At the r2SCAN on HSE06 geometries level, the complex formed by a substitutional Al impurity at the Si site and interstitial H in α-quartz SiO2 (charge +1, spin 1/2, about C1 symmetry, nucleus: Si with 4 O at 1.59 to 1.67 Å, 1.67 Å from the atom with the most spin) (remark: HSE06, which gave the structure, may spread the hole too far) shows a ∫(ρ↑ − ρ↓) dV over the atom's Voronoi cell of -0.011 electrons.
At the r2SCAN on HSE06 geometries level, interstitial Ru in Si (charge -1, spin 1/2, about D2d symmetry, nucleus: Si with 4 Si at 2.36 Å, 6.09 Å from the atom with the most spin, mean of 8 alike) shows a ∫(ρ↑ − ρ↓) dV over the atom's Voronoi cell of 0.000 electrons.